Calculated properties

- O vacancy near the interface between amorphous HfO₂ and monolayer WSe₂, HfO₂ on top, 2.0 Å into the amorphous HfO2 from interface 1, total charge +2, reaction: H in the O vacancy + H on a nearby anion → the vacancy + H2: r2SCAN+rVV10 + harmonic transition-state theory (remark: one path at one site in one model; the reactants have a lower arrangement; only H's modes are counted; no tunnelling; not checked against measurements) hydrogen-to-deuterium isotope effect on the forward reaction rate at 125 °C 3.2, hydrogen-to-deuterium isotope effect on the forward reaction rate at 400 °C 2.2
- DB_In (back bonds to 2 As + 1 O) near the HfO₂/InAs interface on the In-terminated (001) face of InAs, 0.3 Å into the InAs from interface 1, the upper cation-terminated (001) face of InAs against HfO2, total charge 0, reaction: In-H → bare In + H in a nearby bond: r2SCAN + harmonic transition-state theory (remark: one path at one site in one model; the bonds that change differ from those named; only H's modes are counted, with one too many at the saddle; no tunnelling; not checked against measurements) hydrogen-to-deuterium isotope effect on the forward reaction rate at 125 °C 0.9, hydrogen-to-deuterium isotope effect on the forward reaction rate at 400 °C 0.9, reverse H/D kinetic isotope effect at 125 °C 1.1, reverse H/D kinetic isotope effect at 400 °C 1.0
- O vacancy close to the o-HfO₂(100)/a-SiO₂ heterointerface, 0.7 Å into the orthorhombic HfO2 from interface 1, total charge +1, reaction: H in the O vacancy → the vacancy + H on a nearby anion: r2SCAN + harmonic transition-state theory (remark: one path at one site in one model; only H's modes are counted; no tunnelling; not checked against measurements) hydrogen-to-deuterium isotope effect on the forward reaction rate at 125 °C 0.9, hydrogen-to-deuterium isotope effect on the forward reaction rate at 400 °C 1.1, reverse H/D kinetic isotope effect at 125 °C 2.2, reverse H/D kinetic isotope effect at 400 °C 1.8
- O-vacancy defect near the interface of an amorphous Al₂O₃ film on amorphous InGa₃Zn₂O₈, 2.3 Å into the amorphous InGa3Zn2O8 from interface 2, total charge +1, reaction: H in the O vacancy → the vacancy + H on a nearby anion: r2SCAN + harmonic transition-state theory (remark: one path at one site in one model; only H's modes are counted; no tunnelling; not checked against measurements) hydrogen-to-deuterium isotope effect on the forward reaction rate at 125 °C 2.1, hydrogen-to-deuterium isotope effect on the forward reaction rate at 400 °C 1.7